| Formula | System | Functional | Remark | Result |
|---|---|---|---|---|
| wurtzite AlN with C on 2.08% of the anion sites and O on 2.08% of the anion sites | stress-free, Al48CN46O cell, single domain | r2SCAN+rVV10 | not checked against measurements | elastic modulus C11 405 GPa; elastic modulus C12 142 GPa; elastic modulus C13 105 GPa; elastic modulus C33 361 GPa; elastic modulus C44 122 GPa |
| wurtzite ZnO alloyed with Na and B at 4.17% and 4.17% of the cation sites, respectively | cell and ions relaxed to zero stress, one Zn44Na2B2O48 SQS cell, single ferroelectric domain | GGA-PBEsol | not checked against measurements | elastic modulus C11 196 GPa; elastic modulus C12 117 GPa; elastic modulus C13 105 GPa; elastic modulus C33 214 GPa; elastic modulus C44 37 GPa |
| polar orthorhombic (Pca21) HfO2 with In on 12.5% of the cation sites and compensating vacancies on 3.12% of the O sites | stress-free, one quasi-random Hf28In4O62 cell, single domain, axis 1 the long one and 3 along the polarization as counted from fluorite | DFT-LDA | not checked against measurements | elastic modulus C11 373 GPa; elastic modulus C22 387 GPa; elastic modulus C33 378 GPa; elastic modulus C23 139 GPa; elastic modulus C13 123 GPa; elastic modulus C12 159 GPa |
| Mg-substituted wurtzite ZnO (16.7% cation-site substitution) | cell and ions relaxed to zero stress, one Zn40Mg8O48 SQS cell, single ferroelectric domain | HSE | not checked against measurements | elastic modulus C11 211 GPa; elastic modulus C12 118 GPa; elastic modulus C13 102 GPa; elastic modulus C33 209 GPa; elastic modulus C44 45 GPa |